First-principles data

NiIn12V3O28 in Imm2 by DFT (r2SCAN) => crystal density 6.49 g/cc, decomposition energy (negative if stable) 85 meV atom⁻¹, cohesion energy 4.75 eV/atom
RhPt in R-3m by DFT (r2SCAN) => crystal density 17.04 g/cc, decomposition energy (negative if stable) 26 meV atom⁻¹, cohesion energy 5.54 eV/atom, electronic density of states at the Fermi level N(E_F) 1.64 per eV per atom
ZrSBr in Pmmn by r2SCAN+rVV10 => crystal density 4.64 g/cc, decomposition energy (negative if stable) -1 meV atom⁻¹, cohesion energy 5.28 eV/atom, electronic density of states at the Fermi level N(E_F) 0.36 per eV per atom
CaMgPb in Pnma by DFT (r2SCAN) => crystal density 5.42 g/cc, decomposition energy (negative if stable) -87 meV atom⁻¹, cohesion energy 2.78 eV/atom, electronic density of states at the Fermi level N(E_F) 0.04 per eV per atom
La3Cu28GeO48 in Cm by r2SCAN+U => crystal density 6.49 g/cc, decomposition energy (negative if stable) 147 meV atom⁻¹
Sr3In4O9 in R32 by DFT (r2SCAN) => crystal density 6.13 g/cc, decomposition energy (negative if stable) 90 meV atom⁻¹, cohesion energy 4.78 eV/atom
Tl2B2Se7 in C2/c by DFT (r2SCAN) => crystal density 5.56 g/cc, decomposition energy (negative if stable) -7 meV atom⁻¹, cohesion energy 3.40 eV/atom
La3Tl in Pm-3m by DFT (r2SCAN) => crystal density 7.88 g/cc, cohesion energy 3.79 eV/atom, electronic density of states at the Fermi level N(E_F) 1.131 per eV per atom
C14 ZrAl2 in P63/mmc by DFT (r2SCAN) => crystal density 4.58 g/cc, decomposition energy (negative if stable) -56 meV atom⁻¹, cohesion energy 4.90 eV/atom, electronic density of states at the Fermi level N(E_F) 0.30 per eV per atom; vs measured: density = 4.561 g/cm³ (X-ray density)
NaGdO2 in R-3m by DFT (r2SCAN) => crystal density 6.15 g/cc, decomposition energy (negative if stable) 21 meV atom⁻¹, cohesion energy 5.63 eV/atom
ScMgIn in P-62m by DFT (r2SCAN) => crystal density 4.46 g/cc, decomposition energy (negative if stable) 20 meV atom⁻¹, cohesion energy 3.08 eV/atom, electronic density of states at the Fermi level N(E_F) 0.17 per eV per atom
Ni27GaSi26 in Pm-3m by DFT (r2SCAN) => crystal density 6.68 g/cc, decomposition energy (negative if stable) 227 meV atom⁻¹, cohesion energy 4.87 eV/atom, electronic density of states at the Fermi level N(E_F) 0.22 per eV per atom
VS3 in P21/m by r2SCAN+rVV10 => crystal density 3.43 g/cc, decomposition energy (negative if stable) 23 meV atom⁻¹, cohesion energy 4.33 eV/atom
PmAgSb2 in P4/nmm by r2SCAN+rVV10 => crystal density 8.23 g/cc, decomposition energy (negative if stable) -66 meV atom⁻¹, electronic density of states at the Fermi level N(E_F) 0.22 per eV per atom
MgPt2Ga2 in Pmmn by DFT (r2SCAN) => crystal density 11.01 g/cc, decomposition energy (negative if stable) 22 meV atom⁻¹, cohesion energy 4.47 eV/atom, electronic density of states at the Fermi level N(E_F) 0.32 per eV per atom
Bi2Sb2Te3 in R-3m by r2SCAN+rVV10 => crystal density 7.42 g/cc, decomposition energy (negative if stable) 95 meV atom⁻¹, cohesion energy 2.70 eV/atom, electronic density of states at the Fermi level N(E_F) 0.04 per eV per atom
Sc5GeS4 in I4/m by r2SCAN+rVV10 => crystal density 3.88 g/cc, decomposition energy (negative if stable) 4 meV atom⁻¹, cohesion energy 5.69 eV/atom, electronic density of states at the Fermi level N(E_F) 0.40 per eV per atom
La2Pd3Cd in Pnma by DFT (r2SCAN) => crystal density 8.70 g/cc, decomposition energy (negative if stable) 25 meV atom⁻¹, cohesion energy 4.32 eV/atom, electronic density of states at the Fermi level N(E_F) 0.43 per eV per atom
stannite AZTS by DFT (r2SCAN) => crystal density 4.78 g/cc, decomposition energy (negative if stable) 20 meV atom⁻¹, cohesion energy 3.25 eV/atom; vs measured: Ag2ZnSnS4 (pirquitasite, I-4): density = 4.822 g/cm³ (calculated from X-ray cell, X-ray diffraction)
AgSc7B24O48 in P1 by DFT (r2SCAN) => crystal density 2.63 g/cc, decomposition energy (negative if stable) 58 meV atom⁻¹, cohesion energy 6.69 eV/atom
DyNiRh in Imma by DFT (r2SCAN) => crystal density 11.13 g/cc, decomposition energy (negative if stable) 17 meV atom⁻¹, electronic density of states at the Fermi level N(E_F) 0.92 per eV per atom
La2InN in P63/mmc by DFT (r2SCAN) => crystal density 6.56 g/cc, decomposition energy (negative if stable) 165 meV atom⁻¹, cohesion energy 4.71 eV/atom, electronic density of states at the Fermi level N(E_F) 0.59 per eV per atom
xenotime yttrium orthophosphate in I41/amd by DFT (r2SCAN) => crystal density 4.25 g/cc, cohesion energy 6.45 eV/atom; vs measured: density = 4.307 g/cm³ (xenotime, 298 K)
LaSc2Te4 in Cmcm by r2SCAN+rVV10 => crystal density 5.86 g/cc, decomposition energy (negative if stable) 33 meV atom⁻¹, cohesion energy 4.81 eV/atom, electronic density of states at the Fermi level N(E_F) 0.47 per eV per atom